| formula | case | method | remark | molecular adsorption energy (negative if bound) [eV] |
|---|---|---|---|---|
| methyl-terminated amorphous SiO2 (model SiOCH, 2.8 Si-CH3 nm⁻² and 1.4 OH nm⁻²) with MoOCl4 chemisorbed via O-H* + MoOCl4 → O-MoOCl3* + HCl | H2 adsorbed, 1.45 nm² cell | ωB97M-V//r2SCAN+rVV10 | not checked against measurements; one patch of a glass that a learned potential made; the reference surface relaxed to a lower form; the slab may have a lower form | -0.09 |
| bare Ru(0001) | FC6H4NH2 adsorbed, 1.01 nm² cell | optB88-vdW//r2SCAN+rVV10 | not checked against measurements | -2.62 |
| non-crystalline HfO2 with 6.7 surface OH groups per square nanometer | (cyclopentadienyl)tris(dimethylamido)hafnium adsorbed on a full inhibitor layer of methanesulfonic acid (bound by MeSO3H + OH* → CH3SO3* + H2O; 4.2 per nm²), less one molecule per cell,, 1.19 nm² cell | rev-vdW-DF2//r2SCAN+rVV10 | not checked against measurements; one patch of a glass that a learned potential made; the reference layer relaxed to a lower form | -0.74 |
| OH/NH-covered β-Si3N4(0001), with 6.0 OH nm⁻² and 6.0 NH nm⁻² | dichlorobis(cyclopentadienyl)hafnium adsorbed, 1.50 nm² cell | HSE06-D3(BJ)//r2SCAN+rVV10 | not checked against measurements; the slab has a lower form | -0.89 |
| bare Cu(111) slab | butylamine adsorbed, 0.88 nm² cell | r2SCAN+rVV10 | - | -1.23 |
| non-crystalline Al2O3 with 7.2 surface OH groups per square nanometer | imidazole adsorbed, 1.11 nm² cell | r2SCAN+rVV10 | not checked against measurements; one patch of a glass that a learned potential made; the slab has a lower form | -1.55 |
| bare Mo(110) slab | MoO2Br2 adsorbed on a full inhibitor layer of acetylacetone (enol) (bound by Hacac → C5H7O2* + ½ H2; 3.3 per nm²), 1.54 nm² cell | optB88-vdW//r2SCAN+rVV10 | not checked against measurements; it binds more strongly between the inhibitors; the adsorbed precursor is ionized, so this holds only at about one per cell | -0.88 |
| bare W(110) slab | SiH2I2 adsorbed on a full inhibitor layer of butanethiol (bound by BuSH → C4H9* + S* + ½ H2; 2.7 per nm²), less one molecule per cell,, 1.48 nm² cell | optB88-vdW//r2SCAN+rVV10 | not checked against measurements | -2.80 |
| bare TiN(100) surface | bis(ethylcyclopentadienyl)ruthenium adsorbed on a full inhibitor layer of dichlorodimethylsilane (bound by SiMe2Cl2 → SiC2H6Cl* + Cl*; 1.7 per nm²), 1.78 nm² cell | rev-vdW-DF2//r2SCAN+rVV10 | not checked against measurements | -0.83 |